rutile TiO2 (P42/mnm), Ir on Ti's site, charge +1, spin 1, about D2h symmetry, nucleus: Ti with 6 O at 1.88 to 2.05 Å, 3.61 Å from the atom with the most spin, mean of 4 alike
functional: PBEsol on HSE06 geometries
remark: hardly checked against measurements for such a metal
⁴⁷Ti isotropic hyperfine coupling constant: -0.02 MHz
dipolar hyperfine constant T for ⁴⁷Ti (A∥ = a_iso + 2T): -0.35 MHz